Relaxed structures from a DFT study of randomly placed Zn atoms on Cu sites in Cu (Fm-3m); 25.0 per 100 lattice sites

They can include metastable forms, forms that only their symmetry keeps from distorting, and reference structures, such as a clean host or a free molecule. Many lattices were held, and may come from another functional. Learned potentials proposed many of the starting structures, and made any amorphous part.

A periodic cell (156 Cu and 52 Zn atoms), relaxed in PBEsol with the lattice free:
208
Lattice="3.6017 -9.0689 9.071 3.5855 -7.2481 -10.8717 12.5713 5.4354 0.0078" pbc="T T T"
Cu 3.587 -7.248 -10.861
Cu 10.787 -5.388 -9.056
Cu 5.368 -7.258 -9.044
Zn 7.17 -5.472 -9.027
Cu 8.988 -3.612 -9.046
Cu 12.563 -3.594 -9.046
Cu 16.161 -3.606 -9.045
Cu 14.381 -1.831 -9.045
Cu 8.976 -9.087 -7.26
Cu 3.587 -7.259 -7.251
Zn 10.774 -7.256 -7.292
Cu 8.995 -5.414 -7.275
Cu 12.588 -5.398 -7.25
Cu 7.189 -3.599 -7.27
Cu 10.776 -3.596 -7.253
Cu 5.374 -9.058 -7.246
Cu 7.177 -7.283 -7.241
Cu 5.353 -5.447 -7.249
Cu 16.147 -5.391 -7.234
Cu 14.364 -3.6 -7.24
Cu 12.567 -1.828 -7.222
Cu 14.379 -0.031 -7.228
Cu 5.391 -10.856 -5.454
Cu 8.978 -10.907 -5.454
Cu 7.185 -9.095 -5.477
Zn 10.827 -9.115 -5.47
Cu 5.372 -7.27 -5.475
Cu 8.992 -7.264 -5.478
Cu 3.563 -5.456 -5.464
Zn 7.201 -5.4 -5.522
Zn 10.774 -5.437 -5.472
Cu 14.364 -5.411 -5.46
Cu 8.988 -3.603 -5.461
Cu 10.773 -1.78 -5.457
Cu 12.59 -7.261 -5.443
Zn 16.138 -7.216 -5.415
Cu 5.366 -3.617 -5.446
Cu 12.575 -3.607 -5.446
Cu 16.153 -3.616 -5.443
Zn 7.21 -1.799 -5.395
Cu 14.363 -1.817 -5.442
Cu 12.577 -0.008 -5.434
Cu 14.355 1.792 -5.448
Cu 5.379 -9.073 -3.67
Zn 9.019 -9.091 -3.668
Cu 3.573 -7.255 -3.662
Zn 7.194 -7.272 -3.697
Zn 5.339 -5.432 -3.689
Cu 8.976 -5.442 -3.659
Zn 3.524 -3.579 -3.655
Zn 10.753 -3.573 -3.661
Cu 14.365 -3.622 -3.65
Cu 12.57 -1.797 -3.657
Cu 8.975 -12.7 -3.619
Cu 7.189 -10.883 -3.644
Cu 10.809 -10.906 -3.631
Cu 14.365 -10.909 -3.628
Cu 12.574 -9.092 -3.638
Cu 16.164 -9.101 -3.608
Cu 10.79 -7.277 -3.642
Cu 14.367 -7.281 -3.624
Zn 18.017 -7.267 -3.615
Zn 12.639 -5.466 -3.631
Cu 16.155 -5.428 -3.65
Cu 7.196 -3.615 -3.633
Cu 5.384 -1.79 -3.614
Cu 8.981 -1.787 -3.616
Cu 7.16 0.023 -3.61
Cu 10.792 0.016 -3.643
Cu 14.355 0.008 -3.645
Cu 12.584 1.802 -3.616
Zn 14.338 -1.793 -1.872
Cu 8.974 -14.527 -1.799
Cu 7.194 -12.737 -1.789
Zn 10.814 -12.724 -1.816
Cu 14.366 -12.682 -1.796
Cu 5.392 -10.905 -1.824
Zn 9.009 -10.933 -1.824
Cu 12.578 -10.905 -1.807
Cu 16.162 -10.911 -1.797
Zn 7.13 -9.084 -1.819
Cu 10.81 -9.089 -1.815
Zn 14.332 -9.122 -1.828
Cu 17.961 -9.105 -1.792
Cu 8.974 -7.29 -1.823
Cu 12.57 -7.3 -1.825
Zn 5.315 -7.215 -1.792
Zn 16.165 -7.24 -1.799
Zn 10.713 -5.503 -1.824
Cu 14.38 -5.461 -1.812
Cu 3.564 -5.397 -1.816
Zn 7.254 -5.401 -1.787
Cu 12.556 -3.651 -1.819
Zn 16.182 -3.687 -1.836
Cu 1.773 -3.583 -1.808
Zn 5.407 -3.587 -1.81
Cu 8.981 -3.592 -1.82
Cu 3.583 -1.783 -1.795
Cu 7.184 -1.795 -1.809
Zn 10.813 -1.752 -1.806
Cu 5.375 0.018 -1.819
Zn 8.955 0.034 -1.838
Cu 12.587 0.04 -1.821
Zn 10.804 1.865 -1.801
Cu 12.585 3.642 -1.775
Cu 7.184 -14.526 0.012
Cu 8.981 -12.726 0.025
Zn 7.141 -10.943 -0.001
Cu 10.808 -10.882 0.01
Cu 14.358 -10.892 0.024
Cu 5.365 -9.059 0.031
Cu 12.571 -9.087 0.027
Zn 9.048 -9.042 0.033
Cu 10.801 -7.285 0.013
Cu 14.376 -7.311 0.015
Cu 17.957 -7.307 0.026
Cu 3.577 -7.228 0.023
Zn 12.594 -5.527 -0.03
Cu 16.169 -5.468 0.023
Cu 5.384 -5.41 0.03
Cu 8.988 -5.448 0.045
Zn 3.556 -3.598 0.042
Cu 7.212 -3.61 0.033
Zn 10.728 -3.601 0.02
Zn 14.388 -3.615 0.018
Cu 1.783 -1.783 0.023
Cu 8.971 -1.794 0.01
Cu 12.563 -1.809 0.009
Cu 3.583 0.005 0.011
Cu 10.792 0.037 0.003
Zn 14.344 0.013 0.02
Zn 7.173 0.057 0.016
Cu 5.403 1.818 0.011
Cu 8.992 1.865 0.016
Cu 12.572 1.857 0.025
Cu 10.779 3.655 0.023
Zn 16.189 -9.135 0.061
Zn 7.179 -7.229 0.086
Zn 5.395 -1.773 0.053
Cu 7.178 -12.725 1.834
Zn 5.371 -10.888 1.838
Zn 8.981 -10.907 1.847
Cu 12.587 -10.873 1.823
Cu 7.179 -9.083 1.833
Cu 14.361 -9.08 1.844
Cu 12.576 -7.299 1.848
Cu 16.172 -7.307 1.837
Cu 5.369 -7.24 1.828
Cu 3.592 -5.413 1.827
Cu 7.185 -5.409 1.84
Cu 5.396 -3.627 1.845
Cu 8.982 -3.634 1.846
Cu 16.161 -3.623 1.836
Cu 3.578 -1.801 1.842
Cu 7.211 -1.84 1.832
Cu 10.778 -1.816 1.835
Cu 14.351 -1.797 1.837
Cu 5.381 0.004 1.84
Zn 9.049 0.021 1.816
Zn 12.535 0.046 1.843
Cu 10.779 1.877 1.828
Cu 10.804 -9.071 1.854
Cu 8.998 -7.27 1.853
Zn 10.746 -5.508 1.893
Zn 14.393 -5.518 1.86
Cu 1.783 -3.592 1.853
Zn 12.568 -3.627 1.867
Cu 5.385 -9.048 3.649
Zn 7.211 -7.251 3.622
Zn 3.562 -7.221 3.601
Cu 5.396 -5.425 3.627
Cu 3.591 -3.626 3.624
Cu 7.205 -3.649 3.63
Cu 9.026 -1.839 3.628
Cu 14.359 0.027 3.647
Cu 7.174 -10.858 3.651
Cu 8.98 -9.069 3.654
Cu 12.587 -9.061 3.657
Cu 10.782 -7.286 3.676
Cu 14.37 -7.288 3.661
Cu 12.577 -5.469 3.673
Zn 16.17 -5.479 3.7
Cu 8.979 -5.445 3.666
Cu 10.774 -3.652 3.671
Cu 14.372 -3.647 3.664
Zn 12.564 -1.838 3.691
Cu 10.77 0.015 3.655
Cu 12.577 -7.25 5.446
Cu 10.788 -5.461 5.449
Cu 3.602 -5.429 5.427
Cu 9.013 -3.666 5.449
Cu 5.39 -10.849 5.471
Cu 7.197 -9.072 5.458
Cu 8.991 -7.253 5.462
Zn 5.417 -7.233 5.5
Cu 14.352 -5.45 5.471
Cu 7.202 -5.435 5.456
Cu 12.578 -3.662 5.477
Zn 16.14 -3.639 5.524
Cu 10.774 -1.841 5.464
Cu 14.365 -1.823 5.47
Cu 9.003 -5.455 7.246
Cu 5.416 -9.069 7.29
Cu 3.601 -7.269 7.289
Cu 7.217 -7.268 7.27
Cu 10.776 -7.222 7.26
Cu 12.562 -5.437 7.27
Cu 14.356 -3.642 7.291

A periodic cell (156 Cu and 52 Zn atoms), relaxed in PBEsol with the lattice free:
208
Lattice="3.612 -7.2323 -10.8347 -10.841 3.6268 -7.2319 7.2167 10.8501 -3.6151" pbc="T T T"
Zn -0.029 7.248 -21.612
Zn -1.878 3.637 -19.952
Cu -0.023 5.426 -19.856
Cu -3.649 0 -18.076
Cu -3.655 3.626 -18.059
Zn 0.029 3.61 -18.058
Zn -1.839 5.448 -18.072
Cu -0.011 7.253 -18.056
Zn -5.486 -1.767 -18.028
Zn -1.889 1.794 -18.027
Cu 1.789 5.434 -18.047
Cu -1.803 -0.02 -16.255
Cu 0.006 1.792 -16.258
Cu -1.817 3.628 -16.26
Cu -3.633 5.439 -16.273
Cu -1.833 7.254 -16.255
Cu -0.015 9.052 -16.268
Cu -5.431 -3.614 -16.225
Cu -7.247 -1.784 -16.211
Zn -3.626 -1.74 -16.211
Cu -5.447 0.033 -16.234
Cu -3.653 1.804 -16.249
Cu 3.628 1.784 -16.248
Zn 1.826 3.556 -16.209
Zn 5.421 3.598 -16.214
Zn 3.576 5.434 -16.193
Zn -0.008 5.481 -16.199
Cu 1.79 7.275 -16.246
Cu 3.619 0.013 -14.451
Cu -5.441 1.818 -14.463
Zn -1.769 1.78 -14.47
Zn -3.654 3.658 -14.491
Cu -1.825 5.441 -14.458
Cu -3.639 7.229 -14.475
Zn -1.85 9.055 -14.498
Cu 1.815 9.05 -14.47
Cu -1.823 -5.404 -14.44
Zn 0.034 -3.659 -14.448
Zn -3.64 -3.594 -14.442
Cu -5.449 -1.783 -14.431
Cu -1.791 -1.796 -14.416
Cu 1.844 -1.807 -14.432
Cu -7.221 0.024 -14.435
Cu -3.627 0.018 -14.427
Cu 0.025 0.002 -14.437
Cu 1.819 1.791 -14.443
Cu 5.412 1.789 -14.442
Cu -0.011 3.607 -14.448
Cu 3.623 3.596 -14.411
Cu 7.205 3.621 -14.402
Cu 1.804 5.442 -14.425
Cu 5.418 5.435 -14.404
Cu 0.004 7.253 -14.448
Cu 3.591 7.262 -14.416
Cu -7.203 1.824 -12.677
Cu 7.182 1.806 -12.654
Cu -5.433 3.629 -12.651
Cu -1.824 3.627 -12.671
Cu -3.628 5.416 -12.678
Cu -0.024 5.406 -12.684
Cu 3.607 5.437 -12.659
Cu -5.418 7.247 -12.682
Cu -1.828 7.223 -12.692
Cu 1.803 7.233 -12.651
Cu 5.411 7.276 -12.652
Cu -3.612 9.044 -12.665
Zn 0.026 9.057 -12.695
Cu -1.808 10.848 -12.671
Cu -0.008 -5.403 -12.6
Zn -1.811 -3.596 -12.567
Cu 1.827 -3.61 -12.622
Cu -3.621 -1.776 -12.628
Zn 0.024 -1.771 -12.591
Cu 3.605 -1.791 -12.624
Cu 7.199 -1.806 -12.647
Cu -5.439 -0.006 -12.647
Cu -1.814 0.003 -12.629
Zn 1.849 0.044 -12.624
Cu 5.41 -0.002 -12.623
Zn -3.678 1.793 -12.623
Cu 0.002 1.811 -12.633
Cu 3.645 1.8 -12.631
Zn 1.803 3.606 -12.64
Cu 5.405 3.61 -12.644
Cu 9.01 3.631 -12.622
Cu 7.222 5.442 -12.647
Cu 3.577 9.047 -12.637
Cu -7.198 0.006 -10.874
Zn -8.983 1.792 -10.896
Cu -7.219 3.614 -10.864
Cu 3.614 3.594 -10.852
Cu -5.397 5.429 -10.858
Cu -1.816 5.386 -10.868
Cu 1.808 5.418 -10.865
Zn 5.393 5.471 -10.889
Zn -3.611 7.198 -10.896
Zn -0.037 7.165 -10.897
Cu 3.585 7.249 -10.863
Cu -5.44 9.014 -10.851
Cu -1.791 9.039 -10.876
Zn -0.031 10.898 -10.86
Cu 1.797 -5.396 -10.81
Cu 0.009 -3.594 -10.801
Cu 3.593 -3.586 -10.815
Cu -1.819 -1.783 -10.809
Cu 1.82 -1.794 -10.811
Cu 5.4 -1.8 -10.818
Cu -3.624 -0.002 -10.827
Cu 0.006 0.016 -10.803
Cu 3.62 0.005 -10.813
Cu -5.434 1.814 -10.834
Zn -1.786 1.844 -10.844
Cu 1.809 1.811 -10.806
Cu 5.403 1.801 -10.832
Cu -3.625 3.627 -10.849
Cu 0.002 3.627 -10.842
Zn 7.193 3.632 -10.84
Cu 9.024 5.425 -10.817
Cu 7.217 7.253 -10.837
Cu 1.782 9.052 -10.844
Cu -3.601 10.848 -10.844
Cu -1.837 12.662 -10.821
Cu -7.226 1.815 -9.06
Cu -3.601 1.824 -9.051
Cu -9.04 3.632 -9.052
Cu -5.41 3.613 -9.062
Cu 1.791 3.617 -9.051
Zn -7.218 5.43 -9.121
Cu -3.592 5.413 -9.054
Cu 7.191 5.441 -9.05
Cu -1.783 7.202 -9.057
Zn -3.566 9.045 -9.096
Cu 3.586 9.045 -9.064
Zn 1.814 -3.603 -8.994
Cu 0.007 -1.794 -9.014
Cu 3.618 -1.791 -9.021
Cu -5.404 0.02 -9.049
Zn -1.817 -0.02 -8.989
Cu 1.813 -0.002 -9.031
Cu 5.4 0.007 -9.037
Cu -0.011 1.823 -9.033
Cu 3.619 1.816 -9.043
Cu -1.81 3.632 -9.037
Cu 5.415 3.601 -9.027
Cu -0.006 5.396 -9.045
Zn 3.604 5.364 -9.041
Cu -5.419 7.246 -9.043
Zn 1.779 7.226 -9.048
Cu 5.396 7.224 -9.048
Zn -0.034 9.073 -8.994
Cu -1.808 10.885 -9.033
Cu 1.783 10.865 -9.05
Cu -0.008 12.662 -9.006
Zn 1.785 1.813 -7.266
Zn -5.395 5.42 -7.267
Cu 7.207 7.236 -7.259
Zn 5.414 9.041 -7.306
Zn 3.572 10.89 -7.294
Cu -1.816 -1.829 -7.213
Cu 1.822 -1.785 -7.22
Cu -3.615 -0.011 -7.226
Cu 0.006 -0.007 -7.229
Cu 3.625 0.003 -7.242
Zn -5.35 1.82 -7.23
Cu -1.807 1.825 -7.24
Cu 5.395 1.821 -7.24
Zn -7.263 3.56 -7.232
Cu -3.577 3.631 -7.244
Cu -0.013 3.622 -7.245
Cu 3.599 3.613 -7.227
Cu -1.776 5.421 -7.244
Cu 1.771 5.399 -7.222
Cu 5.424 5.407 -7.235
Zn -3.546 7.24 -7.236
Cu -0.006 7.215 -7.218
Zn 3.575 7.217 -7.205
Cu -1.777 9.033 -7.221
Cu 1.788 9.053 -7.227
Cu -0.005 10.873 -7.203
Cu 1.81 -3.614 -5.455
Cu 0.008 -1.805 -5.457
Cu -1.803 0.021 -5.469
Cu -0.014 1.83 -5.458
Cu 1.828 0.008 -5.45
Cu -3.589 1.828 -5.445
Zn 3.634 1.821 -5.401
Cu -5.421 3.639 -5.425
Cu -1.779 3.615 -5.441
Cu 1.778 3.615 -5.432
Zn -3.559 5.421 -5.388
Cu -0.021 5.423 -5.431
Cu 3.597 5.394 -5.437
Cu -1.779 7.236 -5.407
Cu 1.782 7.237 -5.441
Zn 5.418 7.17 -5.375
Cu 3.614 9.04 -5.418
Zn 7.254 9.009 -5.397
Zn 5.359 10.9 -5.383
Zn 0.028 0.075 -3.68
Zn 1.78 5.457 -3.655
Cu -1.801 1.82 -3.619
Cu 1.793 1.834 -3.635
Cu -0.02 3.617 -3.627
Cu 3.613 3.641 -3.63
Cu 3.567 7.232 -3.638
Cu 5.393 9.057 -3.615
Cu -0.02 1.817 -1.801
Zn 1.765 3.646 -1.817

A periodic cell (156 Cu and 52 Zn atoms), relaxed in PBEsol with the lattice free:
208
Lattice="-0.0036 7.233 10.8497 0.0097 -10.8543 7.2363 14.4284 -0.0112 0.0027" pbc="T T T"
Cu 0.011 0.001 0.021
Cu 3.565 -0.01 0.005
Cu 7.221 -0.013 0.019
Cu 10.84 -0.007 0.011
Cu 3.608 -1.823 1.784
Cu 7.223 -1.822 1.806
Zn 10.857 -1.819 1.792
Cu 14.424 -1.837 1.802
Cu 1.788 0.001 1.808
Zn 5.406 -0.039 1.794
Cu 9.031 -0.009 1.826
Cu 12.625 -0.005 1.808
Cu 1.8 -5.415 3.611
Cu 9.045 -5.411 3.624
Zn 12.625 -5.412 3.625
Cu 3.598 -3.621 3.587
Cu 7.226 -3.607 3.588
Cu 10.837 -3.629 3.627
Cu 14.429 -3.645 3.599
Zn 1.84 -1.865 3.555
Cu 5.402 -1.842 3.616
Cu 12.627 -1.841 3.622
Cu 3.623 -0.022 3.607
Zn 7.215 0.018 3.643
Cu 10.84 -0.012 3.623
Zn 14.377 0.021 3.568
Cu 1.808 1.821 3.626
Cu 5.395 1.832 3.633
Cu 9.026 1.788 3.65
Cu 12.615 1.809 3.626
Zn 9.033 -1.834 3.653
Zn 5.376 -7.275 5.443
Cu 1.785 -7.224 5.439
Cu 9.035 -7.22 5.446
Cu 12.645 -7.24 5.444
Cu 0.014 -5.415 5.438
Cu 3.597 -5.41 5.416
Zn 7.239 -5.379 5.404
Cu 10.84 -5.45 5.435
Cu 12.607 -3.651 5.445
Cu 1.814 -3.648 5.418
Cu 5.399 -3.618 5.421
Cu 9.06 -3.618 5.429
Cu 3.616 -1.853 5.415
Zn 14.4 -1.911 5.437
Cu 7.199 -1.836 5.409
Cu 10.847 -1.818 5.441
Zn 1.841 -0.006 5.386
Cu 5.401 -0.016 5.392
Cu 9.042 -0.006 5.434
Cu 12.614 -0.02 5.414
Cu 0.01 1.801 5.428
Cu 3.618 1.824 5.402
Cu 7.2 1.822 5.425
Cu 10.82 1.789 5.403
Cu 12.643 3.599 5.432
Zn 12.653 -9.052 7.249
Cu 1.794 -9.047 7.24
Cu 0.019 -7.216 7.236
Cu 12.642 -5.455 7.235
Cu 1.799 -5.41 7.239
Cu 5.401 -5.42 7.24
Cu 0.016 -3.647 7.238
Cu 3.594 -3.638 7.228
Zn 7.226 -3.579 7.25
Cu 10.849 -3.628 7.233
Cu 1.827 -1.845 7.23
Cu 5.391 -1.843 7.227
Cu 9.034 -1.814 7.219
Cu 12.622 -1.834 7.238
Zn 3.675 -0.032 7.222
Zn 7.203 -0.037 7.19
Cu 10.815 0.001 7.213
Cu 5.394 1.826 7.199
Cu 9.009 1.803 7.208
Zn 12.637 1.797 7.228
Zn 1.816 1.878 7.204
Cu 7.209 3.629 7.197
Zn 10.795 3.584 7.226
Cu 0.001 3.65 7.226
Cu 3.602 3.653 7.203
Cu 5.386 -9.058 7.271
Zn 9.054 -9.066 7.264
Zn 7.184 -7.256 7.289
Zn 3.561 -7.201 7.252
Cu 10.854 -7.246 7.253
Zn 9.105 -5.42 7.266
Zn 14.411 -0.059 7.258
Cu 0.021 -9.02 9.033
Cu 0.029 -5.435 9.037
Zn 12.666 -3.664 9.042
Cu 1.811 -3.632 9.043
Cu 9.029 -3.635 9.05
Cu 0.026 -1.841 9.043
Cu 7.194 -1.814 9.048
Zn 10.826 -1.79 9.012
Cu 5.402 -0.016 9.039
Cu 9.01 0.015 9.027
Cu 12.611 -0.009 9.042
Cu 0.012 1.815 9.043
Cu 3.605 1.788 9.042
Zn 7.192 1.837 9.005
Cu 10.833 1.781 9.037
Zn 5.331 3.616 9.034
Cu 9.031 3.609 9.033
Cu 12.64 3.593 9.049
Zn 7.216 5.389 9.038
Zn 14.41 5.448 9.043
Cu 3.577 5.455 9.04
Cu 10.851 -9.061 9.082
Zn 3.58 -9.041 9.084
Cu 7.208 -9.047 9.076
Cu 1.794 -7.217 9.058
Cu 5.396 -7.217 9.084
Cu 12.638 -7.235 9.054
Cu 3.59 -5.423 9.064
Cu 7.211 -5.437 9.069
Cu 10.859 -5.442 9.08
Zn 5.374 -3.638 9.079
Cu 3.606 -1.842 9.06
Zn 1.835 -0.042 9.087
Zn 1.823 3.637 9.079
Zn 10.868 5.413 9.069
Zn 9.063 -7.254 9.153
Cu 10.835 -3.629 10.848
Zn 8.992 -1.834 10.815
Cu 12.656 -1.848 10.836
Zn 14.362 -0.016 10.844
Cu 1.809 1.809 10.844
Cu 12.623 1.816 10.844
Zn 9.065 1.863 10.836
Cu 10.855 3.613 10.848
Cu 5.394 5.42 10.839
Zn 0.01 -7.229 10.862
Cu 3.598 -7.207 10.874
Cu 7.202 -7.237 10.878
Cu 10.867 -7.248 10.873
Cu 1.811 -5.409 10.856
Cu 5.401 -5.443 10.876
Cu 9.01 -5.427 10.86
Cu 12.666 -5.433 10.862
Cu 0.025 -3.633 10.859
Cu 3.592 -3.64 10.88
Cu 7.196 -3.644 10.858
Cu 1.814 -1.859 10.858
Cu 5.383 -1.834 10.868
Cu 3.636 -0.015 10.852
Zn 7.134 -0.013 10.86
Cu 10.846 -0.005 10.852
Cu 5.38 1.82 10.858
Cu 3.595 3.63 10.87
Cu 7.206 3.622 10.869
Cu 14.42 3.599 10.859
Cu 1.796 5.437 10.875
Cu 9.009 5.398 10.871
Cu 12.658 5.421 10.861
Cu 9.017 -7.254 12.638
Cu 1.813 -7.205 12.648
Zn 10.866 -5.44 12.627
Cu 3.608 -1.844 12.649
Zn 1.816 -0.017 12.612
Cu 0.007 1.814 12.645
Cu 3.587 1.82 12.627
Cu 7.208 1.822 12.646
Cu 1.788 3.593 12.628
Cu 5.408 3.643 12.627
Cu 12.639 3.604 12.645
Cu 5.402 -7.23 12.658
Cu 0.024 -5.416 12.672
Cu 3.603 -5.417 12.661
Cu 7.187 -5.449 12.657
Zn 8.977 -3.668 12.667
Cu 1.799 -3.628 12.667
Cu 5.405 -3.631 12.66
Cu 12.674 -3.643 12.663
Cu 0.006 -1.831 12.651
Cu 7.19 -1.827 12.66
Zn 10.94 -1.824 12.663
Cu 5.377 -0.006 12.662
Zn 9.068 0.042 12.671
Cu 12.634 0.007 12.67
Cu 10.854 1.818 12.665
Cu 9.033 3.606 12.668
Zn 7.204 -0.023 14.444
Zn 5.37 1.881 14.404
Cu 9.017 -5.453 14.45
Cu 1.817 -5.405 14.459
Cu 5.398 -5.421 14.45
Cu 12.647 -5.432 14.455
Cu 0.005 -3.611 14.464
Cu 3.598 -3.627 14.455
Cu 7.194 -3.633 14.471
Cu 10.853 -3.631 14.472
Cu 1.803 -1.854 14.466
Cu 5.39 -1.834 14.451
Zn 9.034 -1.824 14.511
Cu 12.658 -1.838 14.493
Zn 0.007 -0.033 14.492
Zn 3.562 -0.035 14.465
Cu 10.846 -0.012 14.495
Cu 1.796 -3.614 16.283
Zn 5.376 -3.59 16.286
Zn 9.042 -3.646 16.289
Cu 12.642 -3.609 16.277
Cu 0.027 -1.82 16.293
Cu 3.558 -1.827 16.288
Cu 7.205 -1.815 16.297
Cu 10.854 -1.795 16.284
